{"compound": "reaction AlH2(N(CH3)2)* → AlH2* + N(CH3)2* on Al-terminated γ-TiAl(110)", "method": "optB88-vdW//rev-vdW-DF2", "remark": "this method puts whole depositions too far uphill", "ΔE_rxn (species adsorbed separately) [eV]": 0.35}
{"compound": "surface reaction C₂H₄* → CH₂CH* + H* on the Si-terminated PtSi(011) surface (axes b < a < c)", "method": "RPBE//rev-vdW-DF2", "remark": "not checked against measurements", "ΔE_rxn (species adsorbed separately) [eV]": 0.38}
{"compound": "dissociation of adsorbed CH₃CH₂C to adsorbed CH₃CHC and H on Sc/Si-terminated ScSi(010) (unit cell with c < a < b)", "method": "r2SCAN+rVV10//rev-vdW-DF2", "remark": "not checked against measurements; the program warned about an electronic state", "ΔE_rxn (species adsorbed separately) [eV]": -0.10}
{"compound": "surface step SiI₂OH(ads) → SiIOH(ads) + I(ads) on CsCl-structured RuSi(110) with mixed Ru/Si termination", "method": "RPBE//rev-vdW-DF2", "remark": "not checked against measurements", "ΔE_rxn (species adsorbed separately) [eV]": -0.10}
{"compound": "the reaction CH3C(C)C(CH)CH3* → CH3C(C)C(C)CH3* + H* on Ru(0001)", "method": "RPBE//rev-vdW-DF2", "remark": "not checked against measurements", "ΔE_rxn (species adsorbed separately) [eV]": -0.27}
{"compound": "clean GaN(10-10)", "system": "reaction Mg(C5H5)2(g) → MgC5H5* + C5H5* (dissociative adsorption; MgC5H5 goes to the N atom and C5H5 to the Ga atom) at two bonded surface atoms (bare Ga and bare N), 1.32 nm² cell", "method": "RPBE//r2SCAN+rVV10", "remark": "not checked against measurements", "best-site reaction energy, separated reactants to product (best of the sites found) [eV]": 0.25}
{"compound": "the reaction CH3C(CH2)(CH3)N* → CH3C(CH2)CH3* + N* on Si-terminated tetragonal MoSi2(112)", "method": "r2SCAN+rVV10//rev-vdW-DF2", "remark": "not checked against measurements; the surface itself rearranges", "ΔE_rxn (species adsorbed separately) [eV]": 0.17}
{"compound": "bare W(110) surface", "system": "reaction PhNMe2 → C8H10N* + H* (by C-H scission; PhNMe2 = N,N-dimethylaniline), 1.13 nm² of surface per supercell", "method": "r2SCAN+rVV10", "remark": "not checked against measurements", "adsorbed-product state energy with respect to the isolated reactants [eV]": -4.55}
{"compound": "hydrogenation of the surface acac ligand to Hacac* by N₂H₄*, leaving NH₂NH*, on Rh(111)", "system": "Hacac: acetylacetone (enol), acac: acetylacetonate", "method": "RPBE//rev-vdW-DF2", "remark": "not checked against measurements", "ΔE_rxn (species adsorbed separately) [eV]": -0.22}
{"compound": "the reaction CH3CH(C)NC(CH3)NCH(CH)CH3* → CH3CH(C)NC(CH3)N* + CH3CHCH* on Co(0001)", "method": "rev-vdW-DF2", "remark": "not checked against measurements", "ΔE_rxn (species adsorbed separately) [eV]": -0.44}
{"compound": "TiN(100) (clean surface)", "system": "reaction [C4H9S]* + ZrCl4 → Cl* + [C4H9S]ZrCl3* at a full inhibitor layer of butanethiol (bound by BuSH → C4H9S* + ½ H2; 5.6 per nm²), less one molecule per cell,, 1.78 nm² of surface per supercell", "method": "r2SCAN+rVV10", "remark": "not checked against measurements; in the adsorbed product the ligand only bridges to the surface; other bonds change too; the reference layer relaxed to a lower form", "adsorbed-product state energy with respect to the isolated reactants [eV]": -1.15}
{"compound": "the reaction NCH2CH2N* → NCH2CHN* + H* on Al/Ni-terminated NiAl(110)", "method": "rev-vdW-DF2", "remark": "not checked against measurements", "ΔE_rxn (species adsorbed separately) [eV]": 0.36}
{"compound": "reaction Ir(acac)(CO)* → Ir(acac)* + CO* on Al/Ir-terminated IrAl(110)", "system": "acac: acetylacetonate", "method": "r2SCAN+rVV10//rev-vdW-DF2", "remark": "this method puts whole depositions too far uphill", "ΔE_rxn (species adsorbed separately) [eV]": 0.10}
{"compound": "the reaction Ta((CH3)3CN)(NH2)* → Ta((CH3)3CN)(NH)* + H* on N-terminated ε-TaN(10-11)", "method": "optB88-vdW//rev-vdW-DF2", "remark": "this method puts whole depositions too far uphill", "ΔE_rxn (species adsorbed separately) [eV]": -0.68}
{"compound": "elementary step SiBrI₂* + * → SiI₂* + Br* on C54-TiSi₂(111) with Si termination", "method": "r2SCAN+rVV10//rev-vdW-DF2", "remark": "not checked against measurements", "ΔE_rxn (species adsorbed separately) [eV]": -0.08}
{"compound": "Ge(001) 2×1 surface without co-adsorbates", "system": "reaction SiH2* → Si* + H2(g) (elimination from an adsorbed fragment; the group's H leaves with one of its own H atoms) bridging the two atoms of one dimer (Ge and Ge), slab model with a 2.56 nm² lateral cell", "method": "rev-vdW-DF2//r2SCAN+rVV10", "remark": "not checked against measurements", "net reaction energy to the desorbed, separated products [eV]": 1.02, "reaction energy to the adsorbed products, before desorption [eV]": 0.97, "energy required to desorb the gaseous product [eV]": 0.05}